DFT results

[r2SCAN+SOC] (100) orthorhombic WRhPt surface (Imm2), 6.8 Å film (remark: doubtful: it includes the strain energy of another functional's geometry): specific surface energy = 2.81 J/m²
[LDA] Rh3Cu (P-6m2), (11-20) surface, 8.0 Å film (remark: doubtful: it includes the strain energy of another functional's geometry): specific surface energy = 2.68 J/m²
[optB88-vdW] (110) tetragonal ZrTaIr2 surface (P4/mmm), 8.4 Å film (remark: doubtful: it includes the strain energy of another functional's geometry): specific surface energy = 2.53 J/m²
[TM] (11-20) rhombohedral LaPd2Ga surface (R-3m), 4.4 Å film (remark: doubtful: it includes the strain energy of another functional's geometry): specific surface energy = 1.36 J/m²
[MS0] La3Ag2Al4 (C2/m), (110) surface, 8.5 Å film (remark: doubtful: it includes the strain energy of another functional's geometry): specific surface energy = 0.97 J/m²
[PBEsol] (110) cubic TaCo2Al surface (Fm-3m), 8.3 Å film: specific surface energy = 2.41 J/m²
[r2SCAN] (110) cubic TiAuZn2 surface (Fm-3m), 8.7 Å film: specific surface energy = 1.21 J/m²
[PET-OMat-S (machine-learned potential)] (10-11) rhombohedral Y3Se2 surface (R-3c), 8.5 Å film: specific surface energy = 0.71 J/m²
[r2SCAN] Be2Re (P63/mmc), (10-10) surface, 7.5 Å film: specific surface energy = 3.88 J/m²
[PBEsol] (10-10) trigonal Hf2VN3 surface (P-3m1), 5.4 Å film (remark: doubtful): specific surface energy = 2.53 J/m²
[r2SCAN+D3(BJ)-ATM] (10-11) trigonal MgBe2N2 surface (P-3m1), 6.8 Å film: specific surface energy = 1.45 J/m²
[r2SCAN] (010) monoclinic Cs2K2OsO4 surface (C2/m), 12.8 Å film: specific surface energy = 0.49 J/m²
[PBEsol] (001) tetragonal K2CdGeSe4 surface (I-42m), 10.2 Å film: specific surface energy = 0.72 J/m²
[HSE06] BaMg2O3 (Immm), (100) surface, 3.5 Å film: specific surface energy = 1.10 J/m²
[rMS-RPBEl] (110) tetragonal TaAu surface (P4/mmm), 12.2 Å film: specific surface energy = 2.02 J/m²
[SCAN+rVV10] KTlCu2Cl4 (I222), (010) surface, 18.4 Å film (remark: doubtful: it includes the strain energy of another functional's geometry): specific surface energy = 0.28 J/m²